Calculations on a surface Co atom (bonded to 7 Si, and to N of the adsorbate; 0.4 Å below the adsorbate-free surface's top heavy atom) beside intact adsorbed benzotriazole on clean CoSi2(111) with the surface stacking sequence Si/Co/Si (coverage 0.91 per nm²) with RPBE ΔSCF on r2SCAN+rVV10 geometries (remark: its lab check passed, but had no case like this) yield a cobalt 2p3/2 core-electron binding energy shift (ΔCEBE) from the same level in the substrate of 0.05 eV.